Simulation summary

Compound & Space group & System & Theory & Remark & Result \\
\hline
Nb₂Pd intermetallic & P4/nmm & substitutional copper on the palladium site, 1 out of 8 & r²SCAN+D3(BJ)-ATM & - & ΔE_sub 0.80 eV \\
LaHfAu₂Ga₂ intermetallic & P6̄m2 & - & PBEsol & - & density of states N(E) averaged over approximately E_F ± 0.2 eV 0.670 states/eV per atom; G_VRH 52.50 GPa; VRH-averaged elastic modulus E 135.6 GPa; elastic modulus C11 213.3 GPa; elastic modulus C12 93.03 GPa; elastic modulus C13 70.44 GPa \\
yttrium nickel zinc arsenide Y₂Ni₄ZnAs₃ & P4̄m2 & - & HISS & - & density of states N(E) averaged over approximately E_F ± 0.4 eV 0.331 states/eV per atom \\
thorium germanide Th₂Ge & I4/mcm & (101) face, thickness t = 9.3 Å & r2SCAN & - & surface energy per unit area 1.34 J m-2 \\
zirconium vanadium manganese germanide Zr₂VMnGe₂ & P4̄m2 & - & LDA & - & net magnetic moment μ 0.17 μ_B/atom \\
NbCuTe2 & P21/m & (001) surface, 13.8 Å film & r²SCAN+SOC & - & surface energy per unit area 0.54 J m-2 \\
Ti4Nb4Si5Ge3 & Pm & neutral Ge vacancy (site 2 of 3), 32-atom cell, from the pure elements & r2SCAN & - & E_f 2.11 eV \\
AuAg₂In intermetallic & I4̄m2 & - & MS1 & - & density of states N(E) averaged over approximately E_F ± 0.2 eV 0.279 states/eV per atom; avg. Fermi velocity v_F 13.22 10⁵ m/s \\
barium iridium silicide BaIr₄Si₄ & I4/m & substitutional antimony on the silicon site, 1 out of 12 & LDA & doubtful: it includes the strain energy of another functional's geometry & ΔE_sub 2.56 eV \\
K₂SCl₄Br₂(101) surface & I4/m & thickness t = 11.3 Å & HSE06 & - & surface energy per unit area 0.06 J m-2 \\
WRh₃ intermetallic & P6₃/mmc & substitutional iridium on the tungsten site, 1 out of 6 & vdW-DF-C09 & - & density of states N(E) averaged over approximately E_F ± 0.4 eV 0.911 states/eV per atom \\
Au₂CuSn₃ intermetallic & P6₃22 & (112̄0) face, thickness t = 3.7 Å & HISS & - & density of states N(E) averaged over approximately E_F ± 0.2 eV 0.347 states/eV per atom \\